Computed values

Crystal	Space group	Functional	Result
Bi2Pb2Te4S	P-3m1	r2SCAN+rVV10	gap slope with pressure -140 meV/GPa; calculated gap slope with log volume 4.71 eV; calculated least direct gap slope with log volume 4.71 eV; hydrostatic bulk modulus 33.6 GPa
Ag4Br5F2	C2/m	r2SCAN+rVV10	net magnetic moment 0.00 μB per atom
PtAg4Au	C2/m	DFT (r2SCAN)	resistivity times mean free path along worst axis 14.3 ×10⁻¹⁶ Ω m²
C15H15N5O2	P-1	r2SCAN+rVV10	nearest neighbours (H–N) 1.03 Å; nearest neighbours (C–H) 1.08 Å; nearest neighbours (O–N) 1.22 Å; nearest neighbours (N–N) 1.28 Å; nearest neighbours (C–N) 1.32 Å; nearest neighbours (C–C) 1.38 Å
NiLiRb5Si2O8	C2/c	r2SCAN+U	elastic constant (C44) 12.3 GPa; elastic constant (C55) 38.6 GPa; elastic constant (C66) 12.1 GPa; elastic constant (C15) 18.3 GPa; elastic constant (C25) -9.6 GPa; elastic constant (C35) 13.7 GPa
BiFeSe	P21/c	DFT (r2SCAN)	electrons per atom (filled shells, Se 4p) 4.6; band centre from the Fermi level (filled shells, Se 4p) -4.18 eV
CaBiIn2Te4	P2/m	r2SCAN+rVV10	states at Fermi level with spin-orbit coupling 0.32 per eV per atom
C7H12O6	P21	r2SCAN+rVV10	hole mass (at 3° from [10−1]) 4.5 m_e; hole mass (along b) 8.0 m_e; hole mass (at 26° from [101]) 12 m_e
C2H6OSe	P-1	r2SCAN+rVV10 shifted to the HSE06 gap	refractive index at long wavelengths 1.72; electronic permittivity 2.97; refractive index at 589 nm 1.75; birefringence at long wavelengths 0.143; birefringence at 589 nm 0.155; Abbe number 41
V2CaSrO6	Pmc21	r2SCAN+U	bulk modulus 178 GPa
PdCaSr	Pnma	DFT (r2SCAN)	plasma frequency 2.42 eV; rms Fermi velocity 3.58 ×10⁵ m/s; resistivity times mean free path 32.0 ×10⁻¹⁶ Ω m²; lowest plasma frequency 2.30 eV; highest plasma frequency 2.49 eV; resistivity times mean free path along best axis 28.3 ×10⁻¹⁶ Ω m²
Rh9Ni2Fe	P4/mmm	DFT (r2SCAN)	states at the Fermi level 0.94 per eV per atom